Calculated properties

silicon vacancy on the (100)-oriented surface of B20-structured RhSi terminated by both Rh and Si atoms, ideal cut, lowest-energy termination by PBEsol + transition-state theory with r²SCAN vibrations (remark: the same calculation in r2SCAN missed its lab check on pure metals' adatoms) => log₁₀ D<sub>defect</sub> (cm²/s, 300 °C, faster of two orthogonal surface axes) -12.5, log₁₀ of the surface diffusion parameter δD_s (cm³/s) for mass transport on a stoichiometric crystal at 100 °C, along the higher-diffusivity of two orthogonal in-plane axes -39.1, log₁₀ of the surface diffusion parameter δD_s (cm³/s) for mass transport on a stoichiometric crystal at 300 °C, along the higher-diffusivity of two orthogonal in-plane axes -29.0, log₁₀ of the surface diffusion parameter δD_s (cm³/s) for mass transport on a stoichiometric crystal at 400 °C, along the higher-diffusivity of two orthogonal in-plane axes -26.2
(CH<sub>3</sub>)<sub>3</sub>CNH<sub>2</sub> on Cu(111) by r²SCAN+rVV10//rev-vdW-DF2 (remark: the same calculation in rev-vdW-DF2 missed its lab check on binding energies) => free energy of adsorption with harmonic vibrational contributions at 200 °C and 10 Pa 0.17 eV, free energy of adsorption with harmonic vibrational contributions at 300 °C and 10 Pa 0.43 eV, free energy of adsorption with harmonic vibrational contributions at 400 °C and 10 Pa 0.68 eV
amorphous ternary oxide containing indium and zinc in a mole ratio of 1 to 5, Zn atom (bonded to 4 O; 2.92 Å from the defect) at interstitial H (charge -1; as a hydroxyl; nearest metals Zn at 2.4 Å, Zn at 2.4 Å, Zn at 2.6 Å, Zn at 2.8 Å and Zn at 2.9 Å) by HSE06 on r²SCAN geometries (remark: such values missed their lab check; a learned potential made the glass; it may ionize in a larger cell; metals trap two of the electrons, and in HSE06 such forms are almost never as stable as charge +1; includes a lasting rearrangement of the glass) => C_Q(⁶⁷Zn) -30.0 MHz
amorphous In-Zn oxide (In:Zn = 1:3), O atom (bonded to 1 In and 2 Zn; to 1 In and 3 Zn without the defect; 3.54 Å from the defect) at interstitial H (charge -1; as a hydroxyl; nearest metals Zn at 2.4 Å, Zn at 2.5 Å, Zn at 2.6 Å, Zn at 2.6 Å and Zn at 2.7 Å) by HSE06 on r²SCAN geometries (remark: such values missed their lab check; a learned potential made the glass; it may ionize in a larger cell; metals trap two of the electrons, and in HSE06 such forms are almost never as stable as charge +1) => oxygen-17 quadrupolar coupling C_Q 2.36 MHz
Ir interstitial in a-TaN, relaxed from the largest voids, mean over sites by r2SCAN meta-GGA (remark: this method missed its lab check; a learned potential made the glass; other atoms move most in some hops; the glass settled further at some sites; single hops understate the barrier to diffusion) => single-hop diffusion barrier, easiest hop 1.82 eV, E<sub>sol</sub> at the TS of the minimum-barrier hop (vs. bulk Ir) 2.45 eV
clean Si(001)-(2×1) with one subsurface C atom just below the reaction site, reaction AsH3(g) → AsH2* + H* (dissociative adsorption) at the two atoms of one dimer (bare Si and bare Si), 2.36 nm² cell by transition-state theory on r²SCAN+rVV10 (remark: this method missed its lab check on barriers) => base-10 logarithm of the per-site rate (s⁻¹, per free site) of barrier crossing from the gas at 1 Torr and 400 °C 4.5, base-10 logarithm of the per-site rate (s⁻¹, per free site) of barrier crossing from the gas at 1 Torr and 600 °C 4.1, base-10 logarithm of the per-site rate (s⁻¹, per free site) of barrier crossing from the gas at 1 Torr and 800 °C 3.9, base-10 logarithm of the per-site rate (s⁻¹, per free site) of barrier crossing from the gas at 1 Torr and 1000 °C 3.7, log₁₀ of the first-order rate constant for reaction from the adsorbed state, in s⁻¹, at 400 °C 9.3, log₁₀ of the first-order rate constant for reaction from the adsorbed state, in s⁻¹, at 600 °C 10.0
amorphous InGaZnO4 of low density (4.75 g/cm³), O atom (bonded to 1 In and 2 Ga; 3.19 Å from the defect) at interstitial H (charge -1; as H on metal; nearest metals Zn at 1.7 Å, In at 2.2 Å, In at 2.2 Å, Ga at 2.9 Å and In at 3.3 Å) by HSE06 on r²SCAN geometries (remark: such values missed their lab check; a learned potential made the glass; usually not the lowest form at this charge; includes a lasting rearrangement of the glass) => oxygen-17 quadrupolar coupling C_Q 3.83 MHz
the gas-phase reaction WF2Cl4 → WF2Cl3 + Cl by ωB97M(2)//PBE0-D3(BJ) => bond dissociation energy at 298 K (as an enthalpy) 234.0 kJ/mol
CuAl<sub>2</sub> (copper dialuminide) [I4/mcm, no. 140], freestanding 0.57 nm thick membrane with (110) surface orientation, made, 5 atomic layers, both faces Al-terminated and cut 1.35 Å above the next Al layer, with 4.9 H atoms/nm² adsorbed in an ordered layer on the top face by r2SCAN meta-GGA => z(H) − z(highest film atom) 1.04 angstrom, shortest H–Al adsorbate–substrate distance 1.78 angstrom
antiferroelectric lead zirconate, B<sub>i</sub> defect by r2SCAN meta-GGA (remark: this charge state isn't settled) => d<sub>min</sub>(B–O), q = +3 1.38 angstrom, d<sub>min</sub>(B–O), q = +2 1.42 angstrom, d<sub>min</sub>(B–O), q = -1 1.48 angstrom
bare Ru(0001), band of the antisymmetric C-H stretch of CH3 bonded to N (2 modes per cell) at the reacting site before the step NMe2* + H* → HNMe2 (earlier: HNMe2 dissociates at a bond to H), 1.0 nm² cell by rev-vdW-DF2 (remark: such values missed their lab check in r2SCAN+rVV10) => harmonic freq. (intensity-weighted avg.) 2952 cm⁻¹
bare monoclinic HfO2(001), ordered monolayer of the sulfonic acid C4H10O3S (R-SO3H → RSO3* + H*, R = butyl, H* on a surface anion) by BEEF-vdW on rev-vdW-DF2 geometries (remark: this kind of calculation missed its lab check; at one density or more, includes a rearrangement of the surface) => molecular surface concentration (2.53 or 3.79, whichever has the lower energy per molecule) 2.53 molecules/nm²
free-standing graphene sheet with a six-atom vacancy (one ring), O substituted at its 6 edge sites and one Cl<sub>2</sub> molecule on top by RPBE-D3(0) on r²SCAN+rVV10 geometries (remark: r2SCAN+rVV10 missed its lab check on the few such cases measured; some fragments have no bond to the sheet; one such state, which may not be the lowest) => energy relative to the free gas (dissociated) 0.25 eV
Cu2O [Pn-3m], interstitial F, with the pure elements as reservoirs by HSE06 hybrid DFT (remark: a lower state may be missing; not checked against measurements) => ΔH<sub>f</sub> (E<sub>F</sub> = E<sub>VBM</sub> + E<sub>g</sub>/2) -1.34 eV, favoured charge state with the Fermi energy at the middle of the band gap -1 e, formation energy E<sub>f</sub> of the defect with charge 0 for a Fermi level at the top of the valence band -1.15 eV, formation energy E<sub>f</sub> of the defect with charge -1 for a Fermi level at the top of the valence band -0.33 eV
antiparallel HfSe<sub>2</sub> homobilayer with the stacking sequence AbC CbA, sites lettered from the bottom, anions in capitals by DFT-LDA (remark: not checked against measurements) => relative energy ΔE (reference: AbC AcB stacking) 58.45 meV per unit cell, d<sub>int</sub> (distance between the layers' facing atomic planes) 3.501 angstrom
TiN(111)/orthorhombic Hf<sub>0.5</sub>Zr<sub>0.5</sub>O<sub>2</sub>/TiN(111) stack with 5.6 additional O atoms per nm², Ti atom (bonded to 6 N at 2.11 to 2.16 Å; 2.3 Å into the electrode from the electrode's outer plane that the polarization points towards) in a stack by r2SCAN meta-GGA (remark: one small model of the interface; the oxide has a head-to-head domain wall) => Ti Bader charge (ground state) 1.81 e
aqueous cleavage of the In-O bond of In(OH)2(H2O)-OZn(OH)(H2O)2 (a cluster model of an oxide of In, Ga, Zn or Sn, such as IGZO or ITO) by HCl, 3 further explicit waters, etchant at 1 mol/L, its parts already together, a path on which the metal first binds the new group by ωB97M-V/SMD//B3LYP-D4 (remark: this method missed its lab check; includes the metal's uptake of water; the metal may hold too few waters; forms with a further bridge, which can be much lower, were left out) => ΔG of the reactant complex vs. separated reactants (25 °C) -63.4 kJ/mol, first transition-state free energy referenced to the reactants at infinite separation (indium–chlorine bond formation, 25 °C) -47.5 kJ/mol, Gibbs free energy of the first intermediate (bond intact, new non-water ligand on the metal) relative to the separated reactants at 25 °C -77.2 kJ/mol, ΔG of TS2 vs. separated reactants (H transfer, 25 °C) -51.0 kJ/mol, Gibbs free energy of the second intermediate (bond intact, new non-water ligand on the metal) relative to the separated reactants at 25 °C -54.1 kJ/mol, Gibbs energy ΔG of the In–O bond-breaking transition state TS3 at 25 °C referenced to infinitely separated reactants -47.4 kJ/mol
gaseous PtCl⁺, triplet, cation of: platinum monochloride by PBE0-D3(BJ)//ωB97X-D3(BJ) (remark: the singlet is spin-contaminated, so the true gap is probably about twice this) => ΔE(triplet → singlet) excluding zero-point energy 0.13 eV
amorphous Al<sub>2</sub>O<sub>3</sub> with 7.2×10¹⁴ OH/cm², reaction MoCp2H2 → MoH(C5H5)2* + H* (MoCp2H2 = bis(cyclopentadienyl)dihydridomolybdenum), 1.11 nm² cell by r²SCAN+rVV10 (remark: one patch of a glass that a learned potential made; the slab has a lower form) => Mo–O bond length of the newly formed bond in the product 2.49 angstrom, H–Al bond length of the newly formed bond in the product 1.59 angstrom
a-SiO<sub>2</sub> surface at a coverage of 4.1 OH/nm², band of the rock of CH3 bonded to N (the 2nd highest in wavenumber of 3 such; 3 modes per cell) at the reacting site before the step O-H* + O-Hf(C5H5)(NMe2)2* → (O)2Hf(C5H5)(NMe2)* + HNMe2 (earlier: HfCp(NMe2)3 binds at O-H and loses NMe2 as HNMe2), 1.5 nm² cell by r²SCAN+rVV10 (remark: one small patch, and a learned potential made the glass) => contribution of the assigned motion to the band 64 %
free-standing (101) slab of tetragonal (P42/nmc) ZrO<sub>2</sub> with 8 cation layers, indexed on a 3.6 × 3.6 × 5.2 Å cell, in-plane lattice relaxed, with areas as cut, bare by r²SCAN+rVV10 (remark: not checked against measurements) => E<sub>surf</sub> (mean of both faces) 1.37 J m-2, energy above the bulk monoclinic (P21/c) polymorph 303.8 meV per cation, energy of the parent bulk crystal relative to the bulk monoclinic (P21/c) phase 60.9 meV per cation, magnitude of the vacuum potential step across the slab 0.01 eV
a 4-atom Ag cluster on W(110), lowest form found, unreacted with the surface by r²SCAN+rVV10 (remark: this method missed its lab check) => energy released per atom when isolated adatoms aggregate into the cluster (positive if exothermic) 0.10 eV, energy required to detach a single atom from the cluster onto the bare surface as an isolated adatom 0.17 eV, ΔE per atom relative to bulk metal -0.10 eV, E<sub>b</sub> = (E<sub>slab</sub> + n E<sub>atom</sub> − E<sub>cluster</sub>/slab)/n 3.27 eV, ΔE of fission into supported clusters of size 2 and 2 0.22 eV
adsorbed CH on the Si-terminated (112) surface of tetragonal WSi<sub>2</sub>, 1.24 nm² cell by rev-vdW-DF2 (remark: the surface itself rearranges) => work function at an adsorbate density of 8.8 nm⁻² 3.99 eV, average Bader charge per adsorbate at a coverage of 8.8 nm⁻² -1.78 e, work function at an adsorbate density of 11.3 nm⁻² 3.96 eV, average Bader charge per adsorbate at a coverage of 11.3 nm⁻² -1.72 e
isolated Ca⁰–Tl⁰ atom pair, lowest electronic state found by scalar-relativistic r²SCAN => E(HOMO) at a distance of 0.3 Å -4.90 eV, E(HOMO) at a distance of 0.35 Å -4.05 eV, E(HOMO) at a distance of 0.4 Å -2.76 eV, E(HOMO) at a distance of 0.45 Å -2.14 eV, E(HOMO) at a distance of 0.5 Å -3.02 eV, E(HOMO) at a distance of 0.6 Å -3.66 eV